Simulation summary

crystal	case	theory	result
gas-phase reaction B(OH)3 → B(OH)2 + OH	-	PBE0-D3(BJ)	B-O distance to the leaving ligand in the reactant 1.366 Å; total Wiberg-Mayer bond order to the leaving ligand 1.08; relaxed force constant of the bond that breaks 620 N/m; Bader charge on the leaving ligand in the reactant -0.80 e; electronic dissociation energy to unrelaxed fragments 620 kJ/mol
gas-phase reaction B(OH)2 → B(OH) + OH	-	PBE0-D3(BJ)	B-O distance to the leaving ligand in the reactant 1.348 Å; total Wiberg-Mayer bond order to the leaving ligand 1.23; relaxed force constant of the bond that breaks 651 N/m; Bader charge on the leaving ligand in the reactant -0.81 e; electronic dissociation energy to unrelaxed fragments 456 kJ/mol
gas-phase reaction BBr3(thf) → BBr3 + THF	thf: tetrahydrofuran	PBE0-D3(BJ)	B-O distance to the leaving ligand in the reactant 1.554 Å; total Wiberg-Mayer bond order to the leaving ligand 0.67; relaxed force constant of the bond that breaks 184 N/m; Bader charge on the leaving ligand in the reactant 0.02 e; electronic dissociation energy to unrelaxed fragments 197 kJ/mol
gas-phase reaction BBr3(OMe2) → BBr3 + Me2O	-	PBE0-D3(BJ)	B-O distance to the leaving ligand in the reactant 1.592 Å; total Wiberg-Mayer bond order to the leaving ligand 0.63; relaxed force constant of the bond that breaks 142 N/m; Bader charge on the leaving ligand in the reactant 0.02 e; electronic dissociation energy to unrelaxed fragments 172 kJ/mol
gas-phase reaction BCl2(acac) → BCl2 + acac	acac: acetylacetonato	PBE0-D3(BJ)	B-O distance to the leaving ligand in the reactant 1.490 Å; total Wiberg-Mayer bond order to the leaving ligand 1.50; Bader charge on the leaving ligand in the reactant -0.78 e; electronic dissociation energy to unrelaxed fragments 644 kJ/mol
gas-phase reaction BMe3(thf) → BMe3 + THF	thf: tetrahydrofuran	PBE0-D3(BJ)	B-O distance to the leaving ligand in the reactant 1.746 Å; total Wiberg-Mayer bond order to the leaving ligand 0.49; relaxed force constant of the bond that breaks 45 N/m; Bader charge on the leaving ligand in the reactant 0.05 e; electronic dissociation energy to unrelaxed fragments 92 kJ/mol